InF3(01-12) slab, ligand transfer F* + Ga(CH3)3 → CH3* + GaF(CH3)2, which hands CH3 to a top In atom (originally bonded to 6 F), 1.17 nm² cell; ωB97M-V//r2SCAN+rVV10 (remark: r2SCAN+rVV10 missed its lab check on barriers; a higher saddle may lie on the way; the barrier may be largely the molecule's release from another site; the saddle may be that of another motion); transition-state energy (relative to the separated reactants) -0.49 eV; reverse barrier (from the adsorbed products) 0.73 eV
diamond cubic Si in Fd-3m, Au–O complex (Au_Si–O_i), in its lowest form at each charge; DFT-HSE06; change in formation energy at a hydrostatic volume change of -1.5% (charge +1, Fermi level at the valence band top) 126 meV; change in formation energy at a hydrostatic volume change of +1.5% (charge +1, Fermi level at the valence band top) -123 meV; change in formation energy at -2% biaxial strain in the (001) plane in the most favourable orientation (charge +1, Fermi level at the valence band top) -64 meV; change in formation energy at +2% biaxial strain in the (001) plane in the most favourable orientation (charge +1, Fermi level at the valence band top) -212 meV; change in formation energy at -1% strain under uniaxial stress along [110] in the most favourable orientation (charge +1, Fermi level at the valence band top) -5 meV; change in formation energy at +1% strain under uniaxial stress along [110] in the most favourable orientation (charge +1, Fermi level at the valence band top) -120 meV
Mg atom inserted into amorphous SrTiO3, charge +2, Fermi level at mid-gap, mean over cells' lowest sites; HSE06 on r2SCAN geometries (remark: not checked against measurements; a learned potential made the glass); solution energy (against a free Mg atom) -4.99 eV
SiH2I2* → SiH2I* + I* on Mo3Si(110), Si-terminated, 3.7 N(CH3)2 nm⁻² precoverage, 1.35 nm² cell; harmonic transition-state theory on r2SCAN+rVV10//rev-vdW-DF2 (remark: the same calculation in rev-vdW-DF2 missed its lab check on clean surfaces' barriers; the layer rearranges into a higher form than its reference, and a lower one may exist; the search may have missed a lower arrangement of the layer); log10 of the forward rate constant in s⁻¹ (200 °C) 11.4; log10 of the forward rate constant in s⁻¹ (300 °C) 11.6; log10 of the forward rate constant in s⁻¹ (400 °C) 11.7; log10 of the backward rate constant in s⁻¹ (300 °C, per site at unit coverages) 7.9
bare Ta(110) surface, Cl atom (in Cl2Ti; bonded to Ti, and to 2 Ta of the surface; one of 2 alike) of the adsorbed product of the step TiCl3* → TiCl2* + Cl* (earlier: TiCl4 dissociates at its bond to Cl), coverage 0.81 per nm²; RPBE ΔSCF on r2SCAN+rVV10 geometries (remark: not checked against measurements; may be in another magnetic state; the product may have lower forms); core-level Cl 2p3/2 binding-energy shift (relative to Cl bonded to Ti in gaseous TiCl4, after adding the adsorbate-free surface's work function) -1.57 eV
4H-SiC, Be–P complex (Be_Si–P_Si), 4H polytype, charge 0, spin 1/2, on the hexagonal site of Si and the quasi-cubic site of Si, about C1 symmetry, nucleus: Si with 4 C at 1.86 to 1.90 Å, 1.86 Å from the atom with the most spin, the 2nd highest in isotropic coupling's size of 3 such; PBEsol on HSE06 geometries; net spin on the atom (in its Voronoi cell) 0.010 electrons
hydroxylated α-cristobalite SiO2(101) (single silanols, 4.9 OH/nm²), reaction In-O-H* + Ti(OMe)4 → In-O-Ti(OMe)3* + MeOH (next cycle's ligand exchange; following O-H* + InMe3 → O-InMe2* + CH4 and then O-InMe2* + H2O → O-InMe(OH)* + CH4 and then O-InMe(OH)* + H2O → O-In(OH)2* + CH4; the grafted In is bonded to one O and one OH of the surface), 1.63 nm² cell; HSE06-D3(BJ)//r2SCAN+rVV10 (remark: the starting surface has a lower form); computed gap of the thin slab with its surface states (before the step) 6.17 eV; highest occupied level of the slab (before the step, relative to vacuum) -8.52 eV; lowest unoccupied level of the slab (before the step, relative to vacuum) -2.35 eV; computed gap of the thin slab with its surface states (at the transition state) 5.67 eV; computed gap of the thin slab with its surface states (after the step, with any gaseous product gone) 5.50 eV; highest occupied level of the slab (after the step, with any gaseous product gone, relative to vacuum) -7.58 eV
amorphous Ga-Zn oxide (Ga:Zn = 1:2), O atom (neighbours Ga at 1.88 Å (which has 4 O), Ga at 1.88 Å (4 O), Zn at 1.95 Å (4 O)), defect-free, quenched sample 5, 1 eV broadening, energy scale calibrated to ZnO's measured peak; r2SCAN with a full core hole (remark: such values missed their lab check; a learned potential made the glass); onset of the O K-edge absorption (where the cross-section reaches 0.25 Mb) 532.56 eV; centroid of the O K-edge absorption (over 528 to 548 eV) 538.79 eV; peak energy of the O K-edge absorption (1st of 4 peaks) 534.7 eV; peak energy of the O K-edge absorption (2nd of 4 peaks) 537.4 eV; peak energy of the O K-edge absorption (3rd of 4 peaks) 538.8 eV; peak energy of the O K-edge absorption (4th of 4 peaks) 542.3 eV
wurtzite Zn0.67Mg0.33O with 8.33% of the anions replaced by S, stress-free, one quasi-random Zn32Mg16O44S4 cell, lowest unconstrained path found for polarization reversal in 48 formula units; DFT (LDA) (remark: not checked against measurements); switching barrier 59.1 meV per formula unit
amorphous Ga-Zn-O with Ga:Zn = 5:1, Ga atom (neighbours O at 1.84, 1.85, 1.88 and 1.90 Å; nearest metal Ga at 3.08 Å; 4.25 Å from the defect) at an O vacancy holding one H (charge 0; as H on metal; the missing O was bonded to 2 Ga and 2 Zn; nearest metals Zn at 1.8 Å, Ga at 1.9 Å, Ga at 2.0 Å, Zn at 2.2 Å and Ga at 3.3 Å); DFT-r2SCAN (remark: a learned potential made the glass; it may ionize in a larger cell; this form is never the stable one in HSE06); net s spin on the atom (in its PAW sphere) 0.006 electrons; net p spin on the atom (in its PAW sphere) 0.003 electrons; net d spin on the atom (in its PAW sphere) 0.001 electrons
amorphous In-Zn-O with In:Zn = 2:1, O atom (bonded to 3 In and 1 Zn; 2.90 Å from the defect) at an O vacancy (charge 0; the missing O was bonded to 3 In; nearest metals In at 1.7 Å, In at 2.1 Å, In at 3.4 Å, In at 3.6 Å and In at 3.8 Å); LAK on r2SCAN geometries (remark: such values missed their lab check; a learned potential made the glass; it may ionize in a larger cell); quadrupole coupling C_Q of ¹⁷O 2.75 MHz
amorphous InGaZnO4 of low density (5.53 g/cm³), O atom (bonded to 1 Ga and 2 Zn; to 1 Ga and 3 Zn without the defect; 2.89 Å from the defect) at interstitial H (charge +1; as a hydroxyl; nearest metals Ga at 2.3 Å, Zn at 2.3 Å, Zn at 2.7 Å, Ga at 2.8 Å and In at 3.0 Å); HSE06 on r2SCAN geometries (remark: such values missed their lab check; a learned potential made the glass); quadrupole coupling C_Q of ¹⁷O 4.70 MHz
monoclinic ZrO2, C–Si complex (C_O–Si_Zr), charge -1, spin 1/2, on the O site with 4 Zr at a mean 2.21 Å, about C1 symmetry, nucleus: Si with 3 O at 1.66 to 1.73 Å and 1 C at 1.86 Å, part of the defect, 1.86 Å from the atom with the most spin; DFT-HSE06 (remark: this charge is never the stable one; the isotropic part lacks core polarization); principal ²⁹Si hyperfine value (smallest in size) 42.2 MHz; principal ²⁹Si hyperfine value (middle in size) 45.3 MHz; principal ²⁹Si hyperfine value (largest in size) 47.5 MHz
In-Ga-Zn oxide (amorphous, 2:1:3 metal atomic ratio), Zn atom (bonded to 5 O; to 4 O without the defect; 2.19 Å from the defect) at an O vacancy (charge +2; the missing O was bonded to 2 Ga and 1 Zn; nearest metals Ga at 1.4 Å, Zn at 2.2 Å, Ga at 2.5 Å, Zn at 2.7 Å and Zn at 2.8 Å); LAK on r2SCAN geometries (remark: such values missed their lab check; a learned potential made the glass; includes a lasting rearrangement of the glass); quadrupole coupling C_Q of ⁶⁷Zn 11.1 MHz
H/Au(100) with 5.9 H atoms nm⁻² adsorbed on the originally clean surface, reaction H(g) → H(surface), 1.34 nm² cell; r2SCAN+rVV10 (remark: this method missed its lab check); mean reaction energy (from zero up to this coverage) -2.35 eV
a-Al2O3 with OH coverage of 7.2 nm⁻², C atom (in a molecule with no bond to the surface; bonded to H, 2 C and Mo; one of 12 alike) of intact adsorbed Mo(C6H6)2, coverage 0.90 per nm²; r2SCAN ΔSCF on r2SCAN+rVV10 geometries (remark: not checked against measurements; one small patch, and a learned potential made the glass; the surface is metastable, as it has a lower form); core-level C 1s binding-energy shift (relative to C bonded to H, 2 C and Mo in gaseous Mo(C6H6)2) -0.70 eV; initial-state part of the C 1s shift (relative to C bonded to H, 2 C and Mo in gaseous Mo(C6H6)2) 0.12 eV; final-state (screening) part of the C 1s shift (relative to C bonded to H, 2 C and Mo in gaseous Mo(C6H6)2) -0.82 eV
HfB2 in P6/mmm, AlB2-type structure, in tension along [2-1-10], other stresses relaxed; DFT-r2SCAN; transverse strain (perpendicular to the load and to [0001], at 1% tensile strain) 0.0 %; transverse strain (perpendicular to the load and to [0001], at 2.5% tensile strain) -0.1 %; transverse strain (perpendicular to the load and to [0001], at 5% tensile strain) -0.3 %; transverse strain (perpendicular to the load and to [0001], at 7.5% tensile strain) -0.3 %; transverse strain (perpendicular to the load and to [0001], at 10% tensile strain) -0.3 %
zinc-blende GaAs, N interstitial, net spin 1 μB at charge 0 and 0 μB at charge -1; HISS (remark: other motions may carry the capture; such barriers missed their lab check, and real ones can be far lower); Marcus capture barrier (hole capture at charge -1) 0.28 eV
cadmium-doped InAlP2 (P-4m2) containing 6.8×10²⁰ cm⁻³ of substitutional Cd_In (6.25% of that sublattice), ordered alloy, periodic array of neutral dopants, at the undoped r2SCAN lattice, no spin-orbit coupling; LAK on r2SCAN geometries (remark: the same calculation in HSE06 missed its lab check); computed change in the band gap (undoped host with as many holes in jellium) 0.024 eV; optical effective mass (undoped host with as many holes in jellium) 0.705 m_e; unscreened plasma energy (undoped host with as many holes in jellium) 1.15 eV
boron ingress at the (100) face of rhodium, 1.7 B atoms/nm², from its most stable site on the surface to that up to 2.15 Å deep; RPBE + harmonic transition-state theory on rescaled rev-vdW-DF2 geometries and vibrations (remark: not checked against measurements); log10 of the rate constant in s⁻¹ (200 °C) 0.3; log10 of the rate constant in s⁻¹ (300 °C) 2.6; log10 of the rate constant in s⁻¹ (400 °C) 4.2
amorphous In-Ga-Zn oxide (In:Ga:Zn = 5:1:3), Zn atom (neighbours O at 1.94, 1.94 and 1.98 Å; H at 1.62 Å; nearest metal Zn at 2.85 Å; 1.62 Å from the defect) at an O vacancy holding one H (charge -1; as H on metal; the missing O was bonded to 2 In and 2 Zn; nearest metals In at 1.7 Å, In at 2.0 Å, Zn at 2.3 Å, Zn at 2.9 Å and Ga at 3.6 Å); HSE06 ΔSCF on r2SCAN geometries (remark: not checked against measurements; a learned potential made the glass; it may ionize in a larger cell; metals trap two of the electrons, and in HSE06 such forms are almost never as stable as charge +1; without the cell's charged background, about 0.2 eV higher per unit of positive charge); core-level Zn 2p binding-energy shift (relative to its element's mean in the defect-free film) 0.13 eV
baddeleyite-type HfO2, C–Nb complex (C_O–Nb_Hf), charge -2, spin 1/2, on the O site with 4 Hf at a mean 2.20 Å, about C1 symmetry, nucleus: Nb with 1 C at 1.99 Å and 6 O at 2.10 to 2.36 Å, part of the defect and with the most spin; DFT-HSE06; net spin on the atom (in its Voronoi cell) 0.752 electrons; net s spin on the atom (in its PAW sphere) 0.004 electrons; net p spin on the atom (in its PAW sphere) 0.006 electrons; net d spin on the atom (in its PAW sphere) 0.731 electrons
O diffusion along the coincidence interface of Rh(111) with N-terminated WC-type TaN(0001), matched at 16:13 surface cells, rotated by 13.9°, TaN strained by 1.5% and 1.5%; DFT-r2SCAN (remark: this method missed its lab check; an idealized interface); migration barrier of the interstitial O (along [-101]) 1.35 eV; migration barrier of the interstitial O (along [1-21]) 1.35 eV
rutile GeO2, Rh dopant on a Ge site, charge +1, spin 1, about D2h symmetry, nucleus: Ge with 6 O at 1.85 to 1.91 Å, 2.93 Å from the atom with the most spin, mean of 2 alike; DD-PBE0 on HSE06 geometries; quadrupole coupling eQVzz/h of ⁷³Ge 19.2 MHz; net spin on the atom (in its Voronoi cell) -0.004 electrons